Simulation summary

GGA-PBE predicts that CuAu-ordered GaAlAs2 (space group P-4m2) (+1.6% uniaxial strain along [001], other dimensions held) has a directional harmonic mean hole mass ⟨1/m<sub>h</sub>*⟩⁻¹ of 0.143 m_e.
GGA-PBEsol predicts that Zn<sub>2</sub>STe (space group P-4m2) (+3.6% biaxial strain in the (001) plane) has a directional harmonic mean hole mass ⟨1/m<sub>h</sub>*⟩⁻¹ of 0.245 m_e, an isotropic shear modulus μ (Hill approximation) of 26.69 GPa, a Young's modulus E in the Hill approximation of 68.78 GPa, a C11 of 96.52 GPa and a C12 of 26.63 GPa.
GGA-PBEsol gives rock-salt calcium sulfide a directional harmonic mean hole mass ⟨1/m<sub>h</sub>*⟩⁻¹ of 0.469 m_e, an isotropic shear modulus μ (Hill approximation) of 41.85 GPa, a Young's modulus E in the Hill approximation of 102.4 GPa, a C11 of 138.7 GPa, a C12 of 23.01 GPa and a C44 of 33.63 GPa.
GLLB-SC gives ScAl<sub>2</sub>N<sub>3</sub> (space group P3m1) (remark: doubtful) a directional harmonic mean hole mass ⟨1/m<sub>h</sub>*⟩⁻¹ of 1.586 m_e.
GGA-PBEsol gives ScGaPAs (space group P3m1) (remark: doubtful) a directional harmonic mean hole mass ⟨1/m<sub>h</sub>*⟩⁻¹ of 0.193 m_e.
GGA-PBEsol predicts that HfAlCN (space group P3m1) (remark: doubtful: the gap is so narrow that the bands may be inverted) has a directional harmonic mean hole mass ⟨1/m<sub>h</sub>*⟩⁻¹ of 0.248 m_e.
GGA-PBEsol predicts that antifluorite lithium sulfide (space group Fm-3m) (+1.2% biaxial strain in the (111) plane) has a directional harmonic mean hole mass ⟨1/m<sub>h</sub>*⟩⁻¹ of 0.705 m_e, an isotropic shear modulus μ (Hill approximation) of 32.58 GPa, a Young's modulus E in the Hill approximation of 76.49 GPa, an energy difference ΔE with respect to the unstrained lattice of 1.302 meV atom⁻¹ and an average in-plane stress (tensile positive) of 1.125 GPa.
WC predicts that Cd<sub>2</sub>SSe (space group P-4m2) (-1% uniaxial strain along [001]) has a directional harmonic mean hole mass ⟨1/m<sub>h</sub>*⟩⁻¹ of 0.190 m_e.